r²SCAN predicts that SrLaGaO4 (I4mm) has a formation energy of -2.99 eV/atom.